With MS2, we obtain for tetragonal TlSe (space group No. 140) a longitudinal speed of sound of 2.32 km/s, a transverse speed of sound of 1.27 km/s and a Debye temperature of 137 K. Measurements on it find a Debye temperature of 180 K (tetragonal).